r²SCAN gives Th2AsS (R-3m, #166) a resistivity ρ at 300 K of 20 μΩ-cm.
PBEsol gives LiMgSi (F-43m) a resistivity ρ at 300 K of 17 μΩ-cm.
PBEsol predicts that Sc2NCl (P63/mmc) has a resistivity ρ at 300 K of 20 μΩ-cm.
PBEsol gives Zr6CuTe2 (P-62m) a resistivity ρ at 300 K of 59 μΩ-cm.
PBEsol gives Mg4PdPt3 (P4/mmm, #123) a resistivity ρ at 300 K of 3 μΩ-cm.
r²SCAN gives Zr2SnN (P63/mmc, #194) a resistivity ρ at 300 K of 20 μΩ-cm.
r²SCAN predicts that K2PtC6Sb2 (P-3m1, #164) has a resistivity ρ at 300 K of 24 μΩ-cm.
PBEsol gives Yb2CdPb (P4/mmm, #123) a resistivity ρ at 300 K of 16 μΩ-cm.
r²SCAN predicts that inverse perovskite Sc3InN has a resistivity ρ at 300 K of 22 μΩ-cm.
PBEsol predicts that Hf4ZnP (I422) has a resistivity ρ at 300 K of 53 μΩ-cm.
PBEsol predicts that ZrRuSb (F-43m) has a resistivity ρ at 300 K of 56 μΩ-cm.
r²SCAN predicts that Sr2As (R-3m) has a resistivity ρ at 300 K of 60 μΩ-cm.
r²SCAN gives Rb2Zn3GaP4 (C222, #21) a resistivity ρ at 300 K of 51 μΩ-cm.
r²SCAN predicts that ThIn3 (Pm-3m, #221) has a resistivity ρ at 300 K of 9 μΩ-cm.
PBEsol gives Ni3InSnSe2 (R-3m, #166) a resistivity ρ at 300 K of 37 μΩ-cm.
r²SCAN gives TiCuAl2 (P4/mmm) a resistivity ρ at 300 K of 11 μΩ-cm.
PBEsol gives LiMgRh3Zn (P-6) a resistivity ρ at 300 K of 15 μΩ-cm.
PBEsol gives Ti4InC3 (R-3m) a resistivity ρ at 300 K of 17 μΩ-cm.
PBEsol gives HfZrN2 (R-3m, #166) a resistivity ρ at 300 K of 13 μΩ-cm.
PBEsol gives beta1-NiZn (P4/mmm, #123) a resistivity ρ at 300 K of 4 μΩ-cm.
r²SCAN predicts that Sc2BiAs (R-3m, #166) has a resistivity ρ at 300 K of 22 μΩ-cm.
r²SCAN gives Zr4InC2S (P-6m2, #187) a resistivity ρ at 300 K of 20 μΩ-cm.
r²SCAN predicts that Y3H2S2 (R-3m, #166) has a resistivity ρ at 300 K of 30 μΩ-cm.
PBEsol predicts that LaMgCu (P-62m, #189) has a resistivity ρ at 300 K of 83 μΩ-cm.
r²SCAN gives LaNi2Ge (R-3m, #166) a resistivity ρ at 300 K of 19 μΩ-cm.
PBEsol gives LiPt2Cu (R-3m, #166) a resistivity ρ at 300 K of 5 μΩ-cm.
r²SCAN predicts that AcRuGe (P4/nmm, #129) has a resistivity ρ at 300 K of 50 μΩ-cm.
r²SCAN predicts that PbThTe (I4/mmm) has a resistivity ρ at 300 K of 13 μΩ-cm.
r²SCAN gives Ba2PtIrN2 (Pmmm, #47) a resistivity ρ at 300 K of 5 μΩ-cm.
PBEsol predicts that RhBe2 (I4/mmm, #139) has a resistivity ρ at 300 K of 10 μΩ-cm.
PBEsol predicts that Nb5Mo2Re (P4/mmm, #123) has a resistivity ρ at 300 K of 7 μΩ-cm.
r²SCAN predicts that Ta2MoRe (Fm-3m, #225) has a resistivity ρ at 300 K of 5 μΩ-cm.